{"compound": "Zn2IrV", "space_group": "F-43m", "method": "r2SCAN", "electrons per atom (filled shells, V 3d)": 4.2, "band centre from the valence band top (filled shells, V 3d) [eV]": -1.97, "electrons per atom (filled shells, Ir 5d)": 8.2, "band centre from the valence band top (filled shells, Ir 5d) [eV]": -3.33, "electrons per atom (filled shells, Zn 3d)": 10, "band centre from the valence band top (filled shells, Zn 3d) [eV]": -7.63}
{"compound": "IrRh2Ba3O9", "space_group": "R-3m", "method": "r2SCAN", "states at the Fermi level per eV per atom of its element (Ba 5d)": 0.061, "states at the Fermi level per eV per atom of its element (Rh 4d)": 0.94, "states at the Fermi level per eV per atom of its element (Ir 5d)": 1.02, "states at the Fermi level per eV per atom of its element (O 2p)": 0.32}
{"compound": "BeCdSn2As4", "space_group": "I-4", "method": "r2SCAN+rVV10", "elastic constant (C16) [GPa]": -0.1}
{"compound": "W2MoAl", "space_group": "Ama2", "method": "r2SCAN", "elastic constant (C44) [GPa]": 182, "elastic constant (C55) [GPa]": 122, "elastic constant (C66) [GPa]": 122}
{"compound": "RuGe2", "space_group": "C2/m", "method": "r2SCAN", "elastic constant (C11) [GPa]": 411, "elastic constant (C12) [GPa]": 87.2, "elastic constant (C13) [GPa]": 82.4, "elastic constant (C22) [GPa]": 209, "elastic constant (C23) [GPa]": 84.2, "elastic constant (C33) [GPa]": 275}
{"compound": "CuBiSe3", "space_group": "C2/m", "method": "r2SCAN+rVV10", "reflectance (450 nm) [%]": 40, "reflectance (550 nm) [%]": 40, "reflectance (633 nm) [%]": 40, "reflectance (650 nm) [%]": 40}
{"compound": "Al3Pd2Ce", "space_group": "P6/mmm", "method": "r2SCAN", "log moment slope with log volume": 1.30, "hydrostatic bulk modulus [GPa]": 111}
{"compound": "Ga2KRbF8", "space_group": "I-4", "method": "r2SCAN", "mean Bader basin volume (Rb) [Å³]": 24.6, "mean Bader basin volume (K) [Å³]": 19.4, "mean Bader basin volume (Ga) [Å³]": 8.2, "mean Bader basin volume (F) [Å³]": 16.9}
{"compound": "AgPt6Rh", "space_group": "P4/mmm", "method": "r2SCAN", "volume [Å³ per atom]": 15.3}
{"compound": "Co4MgLa8", "space_group": "C2/m", "method": "r2SCAN", "states at the Fermi level [per eV per atom]": 0.81}
{"compound": "YbMnGe", "space_group": "Pnma", "method": "r2SCAN", "sizes of spin moments (with spin-orbit coupling, Mn) [μB]": 3.88}
{"compound": "PtAg2KF8", "space_group": "P-1", "method": "r2SCAN", "energy above hull [meV/atom]": 54, "cohesive energy [eV/atom]": 3.32, "density [g/cm³]": 5.61, "formation energy with spin-orbit coupling [eV/atom]": -1.728}